r2SCAN meta-GGA gives SrLa2MgIr (P4/mmm) a wavelength of the reflectance dip of 650 nm and a minimum reflectance of the dip of 52 %.
r2SCAN meta-GGA gives Ni3AsS (Pmc21) a Ni 3d projected DOS at the Fermi level (states/eV per Ni atom) of 0.83, an As 4s projected DOS at the Fermi level (states/eV per As atom) of 0.072, an As 4p projected DOS at the Fermi level (states/eV per As atom) of 0.37 and a S 3p projected DOS at the Fermi level (states/eV per S atom) of 0.53.
r2SCAN meta-GGA gives V12ZnSn3 (Pmmm) a largest sphere-integrated spin magnetic moment of 1.49 μB and an energy of the lowest competing magnetic order relative to the lowest altermagnetic order of -3.7 meV per magnetic atom.
r2SCAN+U predicts that KCeP4O12 (P21/c) has a volume per atom of 14.0 Å^3/atom.
HSE06 hybrid DFT predicts that RbTiBr5 (Imm2) has a computed minimum direct band gap of 2.99 eV and a computed E_g (with SOC) of 2.88 eV.
r2SCAN shifted to the HSE06 gap gives CaLaON (Pmma) a refractive index n (λ → ∞) of 2.18, an electronic dielectric constant of 4.74, a real refractive index (589 nm) of 2.31, an optical anisotropy Δn in the long-wavelength limit of 0.306, a birefringence value (Δn) at λ = 589 nm of 0.352 and a direct absorption edge (α = 1 μm⁻¹) of 2.44 eV.
r2SCAN meta-GGA predicts that KBiHg2F8 (Pmmm) has an E above hull of 36 meV/atom, an E_coh of 3.09 eV per atom, a mass per unit volume of 7.26 g/cc and a formation energy E_f calculated with spin–orbit coupling (SOC) of -2.106 eV per atom.
r2SCAN meta-GGA predicts that Ni14PtAu (Amm2) has a volume per atom of 11.5 Å^3/atom.
HSE06 hybrid DFT predicts that CuAsBrCl6 (P1) has a computed E_g of 2.21 eV.
r2SCAN meta-GGA predicts that PaU3S4 (R-3m) has a density of states at the Fermi level with spin-orbit coupling of 0.95 per eV per atom.
r2SCAN meta-GGA predicts that HfZrPdAu (P4mm) has an electronic DOS at the Fermi energy of 0.49 per eV per atom.
r2SCAN+rVV10 predicts that RbPmTe4 (P4/nbm) has a splitting of the top two valence bands of 0.72 eV.
r2SCAN meta-GGA predicts that Ta2NiPt9 (P4/mmm) has a formation energy from the elements of -0.56 eV per atom.
r2SCAN+rVV10 gives LiLaSb2 (P4/nmm) an absorption cross section per unit volume of a small sphere in water from 400 to 700 nm of 13 μm²/μm³ and an absorption cross section per unit volume of a small sphere in water from 700 to 1350 nm of 9.6 μm²/μm³.
r2SCAN meta-GGA predicts that Co2CrGe (P4/mmm) has a local magnetic moment on Co of 1.01 μB, a local magnetic moment on Cr of 2.16 μB and a local magnetic moment on Ge of -0.06 μB.
r2SCAN meta-GGA predicts that Ta12O29(AsO4) (C2) has a density of states at the Fermi level with spin-orbit coupling of 0.17 per eV per atom.
r2SCAN meta-GGA predicts that Pd8In2As (P4/mmm) has an elastic constant C11 of 211 GPa, an elastic constant C12 of 135 GPa, an elastic constant C13 of 136 GPa, an elastic constant C33 of 208 GPa, an elastic constant C44 of 69.2 GPa and an elastic constant C66 of 73.6 GPa.
r2SCAN shifted to the HSE06 gap predicts that Ag2CuZnF6 (P21/c) has a refractive index n (λ → ∞) of 1.66, an electronic dielectric constant of 2.75, a real refractive index (589 nm) of 1.68, an optical anisotropy Δn in the long-wavelength limit of 0.043, a birefringence value (Δn) at λ = 589 nm of 0.051 and an Abbe no. of 36.
r2SCAN meta-GGA predicts that PbPdP2O7 (Pnma) has an average QTAIM charge of Pb of 1.62 e, an average QTAIM charge of Pd of 0.95 e, an average QTAIM charge of P of 3.86 e and an average QTAIM charge of O of -1.47 e.
r2SCAN+rVV10 gives Sr4PBr5 (C2/m) a hole mass along the b-axis of 0.47 mₑ and an effective hole mass along the crystallographic c axis of 3.9 mₑ.
r2SCAN meta-GGA gives YCo3Ga2 (Cmmm) a B_0 of 117 GPa.
r2SCAN+U gives NaUF6 (Fm-3m) a main component V_zz of the EFG tensor at Na of 0.00 ×10²¹ V/m², a main component V_zz of the EFG tensor at U of 0.00 ×10²¹ V/m², a main component V_zz of the EFG tensor at F of 4.56 ×10²¹ V/m² and an asymmetry parameter of the electric field gradient at F of 0.00.
r2SCAN+U predicts that Sr2MnMoO6 (P1) has a conduction-band density-of-states effective mass of 3.7 mₑ, a 300 K effective density of conduction-band states N_C of 1.8e+20 cm⁻³, an energy distance to the next-lowest conduction band with the same spin orientation of 0.04 eV, an effective mass of a hole (m*_h) of 2.5 mₑ, a m*_DOS,h of 4.1 mₑ and a N_V (300 K) of 2.1e+20 cm⁻³.
r2SCAN meta-GGA predicts that V3Ga (P4/mmm) has a reflectance (λ = 450 nm) of 55 %, a reflectance (λ = 550 nm) of 57 %, a reflectance (λ = 633 nm) of 58 % and a reflectance (λ = 650 nm) of 59 %.
r2SCAN meta-GGA predicts that TaFe4 (I4/m) has an interband ε_2 at 0.5 eV of 44, an interband ε_2 at 0.75 eV of 37, an interband ε_2 at 1 eV of 33, an interband ε_2 at 1.25 eV of 26, an interband ε_2 at 1.5 eV of 24 and an interband ε_2 at 2 eV of 23.
r2SCAN+U predicts that Mg2FeF6 (P42/mnm) has an average QTAIM atomic volume of Mg of 4.5 Å³, an average QTAIM atomic volume of Fe of 9.6 Å³ and an average QTAIM atomic volume of F of 13.9 Å³.
r2SCAN+U gives V9O17 (P1) an average QTAIM atomic volume of V of 7.1 Å³ and an average QTAIM atomic volume of O of 11.6 Å³.
r2SCAN meta-GGA predicts that La2IrSi (P21/m) has a formation energy from the elements of -0.83 eV per atom.
r2SCAN+rVV10 predicts that La4SbTe3 (I4/mmm) has a main component V_zz of the EFG tensor at Sb of -2.40 ×10²¹ V/m², an asymmetry parameter of the electric field gradient at Sb of 0.00, a magnitude of e²qQ/h at the Sb site of 31.5 MHz and a highest Sb NQR frequency of 9.45 MHz.
r2SCAN+rVV10 gives K4OBr2 (I4/mmm) an average QTAIM charge of K of 0.80 e, an average QTAIM charge of O of -1.51 e and an average QTAIM charge of Br of -0.85 e.
r2SCAN meta-GGA predicts that YMgAu4Ga2 (R-3m) has a L* value of 85, a CIE 1976 a* coordinate of 6, a b* value of 10 and a C* value in CIELAB color space of 12.
r2SCAN meta-GGA gives Na4Cd2Si3O10 (C2/c) a splitting of the top two valence bands of 0.00 eV.